Calculated properties

## Mo₂RhCo (Pmmm, No. 47), +3.6% uniaxial deformation along [001]
DFT (r2SCAN) results
volume per atom: 14 Å³ per atom

## SnS₂ (I4/mmm, No. 139)
DFT (LDA) results
lowest optical phonon frequency at Γ (imaginary shown as negative): 23.61 cm-1

## ordered Mg₀.₅Zn₀.₅Pt₃ (Fm3̄m, No. 225)
hybrid DFT (HSE06) results
remark: without LO-TO splitting
highest Γ-point phonon frequency: 285 cm-1

## ScZn₂ (Fd3̄m, No. 227)
DFT (r2SCAN) results
E_f: -0.4 eV/atom